DFT results

HSE06 ΔSCF on r²SCAN+rVV10 geometries predicts that an In atom (bonded to 3 N, and to O of the surface) of intact adsorbed In(NMe2)3 on amorphous InGaZnO4 with 6.9 OH per nm² (coverage 0.86 per nm²) (remark: its lab check passed, but had no case like this; one small patch, and a learned potential made the glass; the surface is metastable, as it has a lower form; its calibration, in a metal, may not carry over) has an EB(In 3d5/2) (adsorbate-free surface E_vac = 0, calibrated to one experimental line) of 450.28 eV.

hybrid DFT (HSE06) gives an O vacancy with 2 N in place of 2 O beside it near the interface of monoclinic HfO2(001) on amorphous SiO2 (distance to interface 1 = 0.7 Å, in m-HfO2) (remark: one site in one model; the defect moves or rebonds away from this site; includes a wider rearrangement of the stack; this method missed its lab check) a (-1/-2) charge transition level above the VBM of monoclinic HfO2 of 4.88 eV.

DD-PBE0 on HSE06 geometries gives W on Hf's site next to a vacancy of Hf in monoclinic HfO2 in P21/c (charge -3, spin 1/2, about C1 symmetry, nucleus: O with 1 W at 1.85 Å and 1 Hf at 2.01 Å, 1.85 Å from the atom with the most spin) (remark: the sign means little, as η is near 1) a ¹⁷O nuclear quadrupole coupling e²Qq/h of 2.75 MHz.

r²SCAN+rVV10 gives the band of the umbrella of CH3 bonded to N (mixed with the antisymmetric deformation of CH3 bonded to Si; 2 modes per cell) at the reacting site after the step SiMe3(NMe2) → SiMe3* + NMe2* on clean (010) surface of the β polymorph of Ga2O3 (cell covering 1.4 square nanometres) (remark: such values missed their lab check in r2SCAN+rVV10; the product may have lower forms) a harmonic vibrational frequency (intensity-weighted average) of 1459 cm⁻¹.